Calculated properties

ωB97M-V//ωB97X-D3(BJ) run on dissociation of CHF2CF2⁺ into CHF2 and CF2⁺ in the gas phase, parent molecule: 1,1,2,2-tetrafluoroethyl radical (remark: not checked against measurements) finished: ΔE_diss(0 K) = 4.87 eV
ωB97M-V//ωB97X-D3(BJ) run on gas-phase dissociation MeSO3H⁻ (in loosely held pieces) → CH3SO2⁻ + OH, parent molecule: methanesulfonic acid (remark: not checked against measurements) finished: ΔE_diss(0 K) = 1.40 eV
ωB97M-V//ωB97X-D3(BJ) run on gas-phase dissociation TiCp(NH2)⁺ → TiCp + NH2⁺ (remark: not checked against measurements; a ground state's spin is unsure) finished: ΔE_diss(0 K) = 9.38 eV
ωB97M-V//ωB97X-D3(BJ) run on the gas-phase dissociation NbCl5(OH2)⁺ → NbCl4(OH2) + Cl⁺ (remark: not checked against measurements) finished: ΔE_diss(0 K) = 5.95 eV
ωB97M-V//ωB97X-D3(BJ) run on gas-phase dissociation Al(vinyl)Cl⁺ → AlCl⁺ + C2H3 (remark: not checked against measurements) finished: ΔE_diss(0 K) = 4.08 eV
ωB97M-V//ωB97X-D3(BJ) run on the gas-phase dissociation SiMe3(CF3)⁺ → SiMe2(CF3) + CH3⁺ (remark: not checked against measurements) finished: ΔE_diss(0 K) = 4.06 eV
ωB97M-V//ωB97X-D3(BJ) run on the gas-phase dissociation HfCl(OEt)⁻ → Hf(OEt) + Cl⁻ (remark: not checked against measurements) finished: ΔE_diss(0 K) = 2.33 eV
ωB97M-V//ωB97X-D3(BJ) run on the gas-phase dissociation IrCl(CO)3⁻ → Ir(CO)3⁻ + Cl (remark: not checked against measurements) finished: ΔE_diss(0 K) = 3.11 eV
ωB97M-V//ωB97X-D3(BJ) run on gas-phase F atom loss from AsF⁺ to form As⁺ (remark: not checked against measurements; an atom's spin-orbit lowering may be too small) finished: ΔE_diss(0 K) = 4.61 eV
ωB97M-V//ωB97X-D3(BJ) run on the gas-phase dissociation P(iPr)Cl2⁺ → PCl2⁺ + iPr (remark: not checked against measurements) finished: ΔE_diss(0 K) = 2.52 eV
ωB97M-V//ωB97X-D3(BJ) run on gas-phase dissociation ZrCpCl3⁺ → ZrCl3 + Cp⁺ (remark: not checked against measurements) finished: ΔE_diss(0 K) = 3.23 eV
ωB97M-V//ωB97X-D3(BJ) run on SeOF2⁻ + O dissociation channel of isolated SeO2F2⁻ (remark: not checked against measurements; unsure, as CCSD(T) disagrees) finished: ΔE_diss(0 K) = 2.94 eV
ωB97M-V//ωB97X-D3(BJ) run on reaction MoFCl5⁺(g) → MoCl5(g) + F⁺(g) (remark: not checked against measurements) finished: ΔE_diss(0 K) = 9.85 eV
ωB97M-V//ωB97X-D3(BJ) run on reaction InCl2(OH)⁺(g) → InCl(OH)(g) + Cl⁺(g) (remark: not checked against measurements) finished: ΔE_diss(0 K) = 6.10 eV
ωB97M-V//ωB97X-D3(BJ) run on LaBr2⁻ + Br dissociation channel of isolated LaBr3⁻ (remark: not checked against measurements) finished: ΔE_diss(0 K) = 4.86 eV
ωB97M-V//ωB97X-D3(BJ) run on the gas-phase dissociation SiMe(NH2)3⁺ → Si(NH2)3 + CH3⁺ (remark: not checked against measurements) finished: ΔE_diss(0 K) = 5.35 eV
ωB97M-V//ωB97X-D3(BJ) run on the gas-phase dissociation B(NH2)⁺ → B + NH2⁺ (remark: not checked against measurements) finished: ΔE_diss(0 K) = 7.77 eV
ωB97M-V//ωB97X-D3(BJ) run on unimolecular decomposition YOF⁻ → F⁻ + YO in vacuum (remark: not checked against measurements) finished: ΔE_diss(0 K) = 3.79 eV
ωB97M-V//ωB97X-D3(BJ) run on gas-phase dissociation ScH(OMe)2⁺ → Sc(OMe)2⁺ + H (remark: not checked against measurements) finished: ΔE_diss(0 K) = 0.10 eV
ωB97M-V//ωB97X-D3(BJ) run on unimolecular decomposition SnHF2⁻ → F⁻ + SnHF in vacuum (remark: not checked against measurements) finished: ΔE_diss(0 K) = 3.15 eV
ωB97M-V//ωB97X-D3(BJ) run on the gas-phase dissociation MoO2ClBr⁺ → MoOClBr + O⁺ (remark: not checked against measurements) finished: ΔE_diss(0 K) = 8.40 eV
ωB97M-V//ωB97X-D3(BJ) run on unimolecular decomposition IrO2Br2⁻ → O⁻ + IrOBr2 in vacuum (remark: not checked against measurements; unsure, as CCSD(T) disagrees) finished: ΔE_diss(0 K) = 5.76 eV
ωB97M-V//ωB97X-D3(BJ) run on gas-phase dissociation Zr(CH2tBu)Cl3⁺ (rearranged) → Zr(CH2tBu)Cl2⁺ (rearranged) + Cl (remark: not checked against measurements) finished: ΔE_diss(0 K) = 2.68 eV
ωB97M-V//ωB97X-D3(BJ) run on gas-phase dissociation Htriaz⁻ → triaz + H⁻, parent molecule: 1,3-diisopropyltriazene, triaz: the neutral radical of the 1,3-diisopropyltriazenido ligand (remark: not checked against measurements; more diffuse functions might bind the anion more; the ion is at best metastable) finished: ΔE_diss(0 K) = 2.52 eV
ωB97M-V//ωB97X-D3(BJ) run on Ga(PH3)⁻ + H dissociation channel of isolated GaH(PH3)⁻ (remark: not checked against measurements) finished: ΔE_diss(0 K) = 2.69 eV
ωB97M-V//ωB97X-D3(BJ) run on unimolecular decomposition GaBr2I⁻ → Br⁻ + GaBrI in vacuum (remark: not checked against measurements) finished: ΔE_diss(0 K) = 2.21 eV
ωB97M-V//ωB97X-D3(BJ) run on the gas-phase dissociation CrO2H2⁻ → CrO2H⁻ + H (remark: not checked against measurements; unsure, as CCSD(T) disagrees; the double hybrid and the other functionals disagree) finished: ΔE_diss(0 K) = 2.30 eV
ωB97M-V//ωB97X-D3(BJ) run on gas-phase dissociation Si(allyl)F3⁺ → SiF3⁺ + allyl (remark: not checked against measurements) finished: ΔE_diss(0 K) = 3.21 eV
ωB97M-V//ωB97X-D3(BJ) run on rearranged MoSF4⁺ → MoSF3 + F⁺ (gas phase) (remark: not checked against measurements; unsure, as CCSD(T) disagrees) finished: ΔE_diss(0 K) = 10.90 eV
ωB97M-V//ωB97X-D3(BJ) run on unimolecular decomposition CHFBr⁻ → Br⁻ + CHF in vacuum (remark: not checked against measurements) finished: ΔE_diss(0 K) = 0.81 eV
ωB97M-V//ωB97X-D3(BJ) run on the gas-phase dissociation ReO2H⁺ → Re(O)H⁺ + O (remark: not checked against measurements; a ground state's spin is unsure) finished: ΔE_diss(0 K) = 5.72 eV
ωB97M-V//ωB97X-D3(BJ) run on CuBr2⁺ → CuBr⁺ + Br (gas phase) (remark: not checked against measurements; the double hybrid and the other functionals disagree; a ground state's spin is unsure) finished: ΔE_diss(0 K) = 1.45 eV